When the reaction MoCl5 → MoCl4* + Cl* at a full inhibitor layer of 3-hexyne (bound by hexyne + H* → C6H11*; 2.5 per nm²) on amorphous HfO$_{2}$ film surface with an areal OH density of 6.7/nm² (cell footprint 1.19 nm², gas pressure set to 10 Pa) is calculated with transition-state theory on r²SCAN+rVV10 (remark: not checked against measurements; an unconfirmed saddle; in the adsorbed product the ligand only bridges to the surface; includes a rearrangement of the surface; one patch of a glass that a learned potential made; the adsorbed precursor is ionized, so this holds only at about one per cell; the product can fall back, so it assumes a further step that takes 1 s; with estimated vibrations), the common logarithm of the net per-site reaction rate in s⁻¹ at 250 °C, competition from other reactions ignored is -0.6, the common logarithm of the net per-site reaction rate in s⁻¹ at 400 °C, competition from other reactions ignored is -1.0 and the common logarithm of the net per-site reaction rate in s⁻¹ at 550 °C, competition from other reactions ignored is -2.7. We ran rev-vdW-DF2 on C$_{2}$H$_{4}$* dissociation to 2 CH$_{2}$* on Mo(110) (remark: not checked against measurements) and found that its reaction energy with each species adsorbed separately is -0.08 eV. When the aqueous oxidation of the Si-Si bond of Si(OH)3-SiH3 (a cluster model of silicon) by H2O2 (1 further explicit water, etchant at 1 mol/L, multistep oxidation) is calculated with PBE0-D3(BJ)/SMD//B3LYP-D4 (remark: this method missed its lab check), the Gibbs free energy of the reactant complex relative to the separated reactants at 25 °C is 21.2 kJ/mol, the first transition-state Gibbs energy referenced to infinitely separated reactants (silicon–oxygen bond formation and 2 hydrogen transfers, 25 °C) is 106.1 kJ/mol, the free energy ΔG of the reaction intermediate referenced to infinitely separated reactants (adduct, 25 °C) is 58.4 kJ/mol, the Gibbs free energy of TS2 (Si–O formation, Si–Si and O–O cleavage, H transfer) relative to the separated reactants at 25 °C is 82.5 kJ/mol and the ΔG of the product complex vs. separated reactants (25 °C) is -510.9 kJ/mol. When the dissociation of adsorbed RhH(PF$_{3}$)$_{2}$ into adsorbed Rh(PF$_{3}$)$_{2}$ and H on Rh(111) is calculated with harmonic transition-state theory on optB88-vdW//rev-vdW-DF2 (remark: the same calculation in rev-vdW-DF2 missed its lab check on barriers; a bond is so stretched that an adsorbate may be little more than its pieces; a ligand is bound by another atom than usual), the log10(k$_{1}$/s⁻¹), forward step, T = 200 °C is 11.7, the log10(k$_{1}$/s⁻¹), forward step, T = 300 °C is 11.9 and the log10(k$_{1}$/s⁻¹), forward step, T = 400 °C is 12.1. We ran DFT-r2SCAN on C11b MoSi$_{2}$ with P substituted on Si sites at the (103)[010] symmetric tilt grain boundary (one impurity atom per 0.99 nm²) (remark: not checked against measurements) and found that its change in ideal work of separation per segregant atom, Rice-Wang thermodynamic model, segregant at its most favourable site on either fracture surface (negative if embrittling) is -0.89 eV, its change in the Griffith work of interfacial separation due to the solute (most stable site on either fracture surface) is -0.14 J/m2 and its surface segregation energy from a substitutional site in bulk MoSi$_{2}$, solute at its most stable site on either fracture surface (negative if bound) is -0.93 eV. We ran r²SCAN + T-matrix and Boltzmann transport on an indium atom occupying an aluminum lattice site in wurtzite AlN [P6$_{3}$mc] (neutral defects, 1 × 10²⁰ cm⁻³, directionally averaged) (remark: this method missed its lab check) and found that its lattice thermal conductivity (T = 300 K, boundary mean free path Λ$_{b}$ = 20 nm) is 29.9 W m⁻¹ K⁻¹, its lattice thermal conductivity (T = 300 K, boundary mean free path Λ$_{b}$ = 100 nm) is 62.4 W m⁻¹ K⁻¹ and its lattice thermal conductivity (T = 300 K, boundary mean free path Λ$_{b}$ = 1000 nm) is 95.4 W m⁻¹ K⁻¹. When P21/c ZrO$_{2}$ with 6.25% of the cations replaced by La, charge-balanced by O vacancies at 1.56% site concentration (in-plane lattice fixed to the polar phase's (111) plane at +1% biaxial strain, most stable orientation of this phase, one Zr$_{30}$La$_{2}$O$_{63}$ special quasirandom structure) is calculated with DFT-r2SCAN (remark: not checked against measurements), the mean strain-clamped static permittivity, electronic plus ionic is 22.5, the static ε$_{zz}$ at fixed strain, z along the film normal, the long axis at about 55° and the twofold axis at about 55° to z, and z within the obtuse angle is 23.6, the tr(ε$_{∞}$)/3 is 4.99, the smallest principal value of ε$_{r}$^S (static) is 19.8, the middle principal static relative permittivity at fixed strain is 23.2 and the largest principal low-frequency dielectric constant, clamped (fixed strain) is 24.5. We ran LAK on the Al_N substitution in the TiN(001)/amorphous SiO$_{2}$/TiN(001) sandwich containing 1.7 extra O per nm² (site 2.0 Å from the electrode's outer plane (interface 1), 5 Ti neighbours, 8.6×10¹³ /cm²) (remark: one site in one model; the defect moves or rebonds away from this site) and found that its QTAIM atomic charge of Al is 0.82 e. We ran PBE0-D3(BJ)/SMD//B3LYP-D4 on Si–N bond cleavage in Si(NH$_{2}$)$_{3}$-NHSiH$_{3}$ (a silicon nitride cluster model) by OH⁻ with N(CH$_{3}$)$_{4}$⁺ in aqueous solution (associative reaction path, 1 M etchant as a preformed complex, 3 added explicit waters) (remark: this method missed its lab check; the change with temperature is unreliable; ωB97M-V's Si-N barriers are far below those from measured etch rates) and found that its log10(k$_{Eyring}$/s⁻¹) per bond at 80 °C with 1 mol/L pre-associated etchant is 0.6. We ran DFT (LDA) on Ce-doped tetragonal Hf$_{0.5}$Zr$_{0.5}$O$_{2}$ (P42/nmc) with 12.5% of the cation sites substituted (in-plane lattice fixed to the polar phase's (111) plane at 0% biaxial strain, most stable orientation of this phase, one Hf$_{14}$Zr$_{14}$Ce$_{4}$O$_{64}$ special quasirandom structure) (remark: not checked against measurements) and found that its tr(ε$_{∞}$)/3 is 5.75. We ran PBEsol ΔSCF on HSE06 geometries on an O atom (bonded to 2 Si at 1.63 to 1.64 Å with an angle of 138°; 3.4 Å from the defect's centre; 0.1 Å into the Si from the interface) at a Si dangling bond (backed by three Si, a centre of the Pb family) (charge -1; 1.1 Å into the Si from the interface) in a stack of SiO2 on Si(001) (model 4) (remark: atoms' shifts narrowly missed their lab check; one small model of the interface) and found that its ΔE$_{B}$(O 1s) relative to the same atom in the defect-free system is -0.69 eV, its O 1s core-level shift in the initial-state approximation, with respect to the same atom in the absence of the defect is -0.58 eV and its final-state contribution to the O 1s core-level shift relative to the same atom without the defect is -0.11 eV. We ran ωB97M-V//ωB97X-D3(BJ) on gas-phase cleavage of Si(SH)$_{3}$⁺ into Si(SH)$_{2}$ and SH with charge retention on SH (remark: not checked against measurements) and found that its fragmentation energy at 0 K is 5.62 eV. We ran DFT-r2SCAN on an In atom (bonded to 5 O; 3.92 Å from the defect) at an O vacancy (charge 0; the missing O was bonded to 1 In, 2 Ga and 1 Zn; nearest metals Ga at 1.5 Å, In at 1.9 Å, Zn at 2.0 Å, Ga at 2.4 Å and In at 3.2 Å) in amorphous mixed oxide of indium, gallium and zinc in the atomic proportions 2:1:3 (remark: not checked against measurements; a learned potential made the glass; with the core hole its sign may differ) and found that its initial-state In 1s core-level shift (CLS) from the mean In binding energy in the defect-free film is 0.34 eV and its initial-state contribution to the In 1s binding energy shift, referenced to the same atom with no defect present is 0.04 eV. We ran PW6B95-D3(BJ)//ωB97X-D3(BJ) on the gas-phase reaction Hf(CH3O)3Cp + Si(OH)(NH2)3 → Hf(OSi(NH2)3)(CH3O)2Cp + CH3OH (second reactant: a molecular model of a silanol on nitride; surface modeled: silicon nitride) (remark: not checked against measurements; the saddle lies below the separated products) and found that its enthalpic barrier at 298 K from infinitely separated reactants along the singlet reaction path is -27.9 kJ/mol. When a titanium atom occupying an aluminum lattice site in cubic AlSb is calculated with r²SCAN+rVV10, the Bader charge of the Ti atom in charge state +1 is 1.38 e, the Bader charge of the Ti atom in charge state 0 is 1.32 e and the Bader charge of the Ti atom in charge state -1 is 1.16 e. When the reaction OH(surface) + 1/2 Br2(g) → Br(surface) + 1/2 O2(g) + 1/2 H2(g) on hydroxyl-covered β-Ga$_{2}$O$_{3}$(010) (5.8 bridging and 5.8 terminal OH/nm²) after OH-to-Br ligand exchange at 11.6 sites/nm² (simulation cell with a 1.37 nm² cross-section parallel to the surface) is calculated with rev-vdW-DF2//r²SCAN+rVV10 (remark: not checked against measurements; a rebuilt layer, which a real surface needn't reach), the average ΔE of reaction over the coverage range from zero to the present coverage is 1.88 eV. We ran rev-vdW-DF2 on r²SCAN+rVV10 geometries on one Ne atom in amorphous SiO2 of ordinary density, built by bond switching (at one cell's bottleneck, in a ring of 7 Si and 7 O atoms, centred 2.41 Å from the nearest atom of the undisturbed glass, closest contact Ne to O 2.49 Å) (remark: the same calculation in r2SCAN+rVV10 missed its lab check on average over such films; the glass is a bond-switching model) and found that its permeation activation energy E$_{P}$ (maximum along the most favorable pathway through the glass, measured from the free gas) is 0.23 eV and its bottleneck energy of the easiest diffusion path through the glass, relative to the most stable site is 0.34 eV. We ran DFT-r2SCAN on host Ga-O bond close to the interface of an amorphous HfO$_{2}$ film on amorphous InGaZnO$_{4}$ (1.4 Å into the amorphous InGaZnO4 from interface 1, total charge 0, reaction: among the atoms of Ga-O + H2, a step that breaks Ga-H, Ga-H and O-H and forms Ga-H, Ga-H and O-H) (remark: one path at one site in one model; a more direct path may be much lower; not checked against measurements) and found that its apparent activation energy relative to the separated neutral site and gas-phase H$_{2}$ is 1.88 eV. We ran r²SCAN+rVV10 on tetragonal (P42/nmc) HfO$_{2}$:Sc with Sc at a cation-site fraction of 6.25% and compensating V_O at an O-site fraction of 1.56% (in-plane lattice fixed to the polar phase's (111) plane at -3% biaxial strain, most stable orientation of this phase, one Hf$_{30}$Sc$_{2}$O$_{63}$ special quasirandom structure) (remark: the tetragonal cell is distorted, and is tetragonal only on average) and found that its Bader charge of Sc (average) is 2.13 e, its Bader charge of Hf (average) is 2.72 e and its Bader charge of O (average) is -1.36 e. We ran optB88-vdW//r²SCAN+rVV10 on the reaction C6H4N3* + H2O → benzotriazole + OH* at a full inhibitor layer of benzotriazole (bound by benzotriazole → C6H4N3* + ½ H2; 4.7 per nm²) on clean Cu(111) surface (cell footprint 1.48 nm²) (remark: r2SCAN+rVV10 missed its lab check on layers' densities and losses; other bonds change too) and found that its overall reaction energy, separated reactants to separated products is 1.00 eV and its energy required to desorb the gaseous product is 1.36 eV. We ran DFT-HSE06 on V_O near the a-Al$_{2}$O$_{3}$/a-In$_{3}$GaZn$_{2}$O$_{8}$ interface (3.2 Å deep in the a-Al$_{2}$O$_{3}$ layer measured from interface 1, bonded to 3 Al) (remark: one site in one model; shallow levels aren't counted; a lower structure may be missing) and found that its stable charge state q for any E$_{F}$ in the a-In$_{3}$GaZn$_{2}$O$_{8}$ gap is 2 e. When the polar Pca2₁ phase of ZrO$_{2}$ with 6.25 cat.% K and compensating vacancies on 4.69% of O sites (cell and ions relaxed to zero stress, single Zr$_{30}$K$_{2}$O$_{61}$ SQS cell, single-domain state, 1 along the long axis, 3 along P measured from the fluorite phase) is calculated with DFT-PBEsol (remark: not checked against measurements; a more distorted form of the stress-free polar phase is lower), the piezoelectric charge coefficient (d33) is -1.9 pm/V, the piezoelectric charge coefficient (d31) is -1.2 pm/V, the piezoelectric charge coefficient (d32) is -4.8 pm/V, the piezoelectric charge coefficient (d15) is -2.8 pm/V, the piezoelectric charge coefficient (d24) is 7.3 pm/V and the d$_{33,f}$ with in-plane substrate clamping, along c is -3.98 pm/V. When gadolinium on the hafnium sublattice at the 90-degree head-to-tail (011) domain wall in Pca21-phase HfO$_{2}$ (twinning by the b/c axis swap (a,c,b), defect in charge state -1 located at (0, 0, 0) in the cell of the nonpolar parent structure, one per 74 Å² of twin wall) is calculated with r²SCAN on r²SCAN+rVV10 geometries (remark: not checked against measurements; the periodic cell distorts the wall's potential step; uncorrected for its images' field, which can attract the wall), the unsigned energy difference of the defect between the two domains is 0.000 eV. We ran optB88-vdW//rev-vdW-DF2 on CHCHCH adsorbed on Si-terminated TiSi$_{2}$(111) (Strukturbericht C54) (remark: the same calculation in rev-vdW-DF2 missed its lab check) and found that its ΔE$_{form}$ (ref. CH$_{4}$(g) and H$_{2}$(g)) is 2.91 eV. We ran LAK ΔSCF on r²SCAN geometries on an In atom (with a share of the trapped electrons; neighbours O at 2.21, 2.24, 2.27, 2.37, 2.39 and 2.41 Å; nearest metal In at 2.86 Å; 3.55 Å from the defect) at an O vacancy holding one H (charge -1; as H on metal; the missing O was bonded to 2 In and 1 Zn; nearest metals In at 2.0 Å, Zn at 2.3 Å, In at 2.5 Å, Ga at 2.8 Å and Ga at 3.4 Å) in amorphous mixed oxide of indium, gallium and zinc in the atomic proportions 3:2:1 (remark: not checked against measurements; a learned potential made the glass; it may ionize in a larger cell; metals trap two of the electrons, and in HSE06 such forms are almost never as stable as charge +1; without the cell's charged background, about 0.2 eV higher per unit of positive charge) and found that its XPS chemical shift ΔE$_{b}$ of the In 3d level relative to its mean in the defect-free film is -0.07 eV. We ran r²SCAN+rVV10 on Ir_4 supported on β-Si$_{3}$N$_{4}$ (10$\bar{1}$0) with 4.5 NH$_{2}$ per nm² and 4.5 NH per nm² (not reacted with the substrate) (remark: this method missed its lab check; may include a change of the surface itself; an atom lies within the surface; a lower flat form between the capping groups may have been missed; rests on an intact structure that is metastable against reacting with the surface) and found that its energy of the heaped or upright form less the flat-lying form is 0.04 eV. When wurtzite AlN doped with 33.3% In on the cation sites ((0001) film, +2% epitaxial strain, one Al$_{32}$In$_{16}$N$_{48}$ SQS supercell) is calculated with HSE06 on r²SCAN+rVV10 geometries (remark: this method missed its lab check), the computed E$_{g}$ (counting any defect levels) is 3.04 eV. When the gas-phase dissociation PMe2(SMe) → PMe(SMe) + CH3 is calculated with r²SCAN-D4//ωB97X-D3(BJ) (remark: not checked against measurements), the D_0 is 2.59 eV. We ran r²SCAN+rVV10 on MgCp2 adsorbed on TiN(111), with a full layer of O in the places of the next N, and H on one O in three (coverage 1.08 × 10¹⁴ cm⁻², molecular state) (remark: an idealized termination) and found that its shortest nonbonded distance from H of the adsorbed species to Ti of the substrate surface is 3.11 angstrom and its largest change in d(Mg–C) from the free to the adsorbed molecule is 0.030 angstrom. We ran PBE0-D3(BJ)//ωB97X-D3(BJ) on gaseous ZrH2F (name: fluorodihydridozirconium) (remark: not checked against measurements; a ground state's spin is unsure) and found that its EA_ad is 0.82 eV and its anion VDE is 0.95 eV. We ran DFT-r2SCAN on an In atom (bonded to 5 O at 2.05 to 2.37 Å) in amorphous mixed oxide of indium, gallium and zinc in the atomic proportions 2:2:1 (no defects, quench #2) (remark: such values missed their lab check, which had only other elements; a learned potential made the glass) and found that its nuclear quadrupole interaction constant C_Q(¹¹⁵In) is 281 MHz and its EFG asymmetry parameter η is 0.82. We ran DFT-r2SCAN on an O atom (bonded to 1 In and 2 Ga; 3.86 Å from the defect) at interstitial H (charge +1; as a hydroxyl; nearest metals Ga at 2.3 Å, Ga at 2.3 Å, Zn at 2.5 Å, In at 2.9 Å and In at 3.0 Å) in low-density non-crystalline InGaZnO$_{4}$ (mass density 5.53 g/cm³) (remark: such values missed their lab check; a learned potential made the glass; includes a lasting rearrangement of the glass) and found that its ¹⁷O quadrupole coupling C_Q (eQV_zz/h) is 4.98 MHz and its EFG asymmetry parameter η is 0.49.